rev-vdW-DF2 predicts that the surface reaction MoO(NH<sub>2</sub>)Cl(ads) → MoO(HCl)(NH)(ads) on Mo/N-terminated β-Mo<sub>2</sub>N(001) has a transition-state N–H bond length for the bond being broken of 2.15 Å, a Cl–H distance in the transition state, forming bond of 1.32 Å, an absolute value of the transition-state imaginary frequency, frozen slab of 312 cm-1, a Bader charge on the adsorbate in the transition state (net) of -0.72 e and a ZPE correction to the forward barrier of -0.19 eV.
rev-vdW-DF2 predicts that the reaction N2H4* → NH2NH* + H* on Mo(110) precovered with 6.2 Br per nm² (1.12 nm² cell) has a transition-state N–H bond length for the bond being broken of 1.43 Å, an absolute value of the transition-state imaginary frequency, frozen slab of 1338 cm-1, a Bader charge on the adsorbate in the transition state (net) of -0.35 e and a ZPE correction to the forward barrier of -0.22 eV.